Computed values

- Y3TaO7 [Cmcm], -2% biaxial strain in the (001) plane: DFT (PBE) length of lattice vector a 7.305 Å, b-axis lattice constant 10.34 Å, c-axis length 7.621 Å, mass density 6.459 g/cm³, avg. NN distance r$_{NN}$ 2.088 Å, min. Y–1NN distance 2.177 Å
- Sn$_3$PtS$_8$ [R$\bar{3}$m], +1.6% isotropic strain within the (0001) plane: DFT (PBEsol) energy relative to the unstrained structure 3.005 meV/atom, half-trace of the in-plane stress tensor (compression negative) 1.368 GPa
- Ba$_2$HfTiSe$_6$ [Pmm2]: PET-MAD-S 1.6 (machine-learned potential) volume per atom 27.3 A^3/atom
- W4SeTe7 [Pm], +4.5% biaxial strain in the (001) plane: PBE+D3(BJ) volume per atom 25.2 A^3/atom
- Co$_2$FeMg [P4/mmm]: EAM (force field) (remark: doubtful: it relaxed to a cell whose proportions differ from the given one's by over 8%) lowest zone-center optical phonon frequency (negative if imaginary) 171.3 cm-1
- o-HfO$_2$ [Pca2$_1$], +2% isotropic strain within the (001) plane: DFT (PBEsol) length of lattice vector a 5.309 Å, b-axis lattice constant 5.098 Å, c-axis length 4.961 Å, mass density 10.41 g/cm³, avg. NN distance r$_{NN}$ 2.067 Å, min. Hf–1NN distance 2.043 Å; vs experimental value: unstrained HfO2 (phase not stated): density 10.108 g/cm³ (X-ray diffraction)
- Er$_2$CoAl$_3$ [P6$_3$/mmc]: DFT (PBE) volume per atom 18.4 A^3/atom
- InI [Cmcm], ε = +1.6% along [010], all other strain components zero: DFT (r2SCAN) avg. NN distance r$_{NN}$ 3.241 Å, min. I–1NN distance 3.241 Å, largest I–ligand distance in the first coordination shell 3.474 Å